First-principles data

Ge5SiN8 (Pm) by GGA-PBE -> calculated maximum bandgap in the neighbourhood of the Fermi energy 2.267 eV, calculated E_gap (HOMO-LUMO) 2.267 eV
silver aluminum sulfide (AgAl5S8) (F-43m) by r2SCAN+D3(BJ) -> calculated maximum bandgap in the neighbourhood of the Fermi energy 1.829 eV, calculated E_gap (HOMO-LUMO) 1.829 eV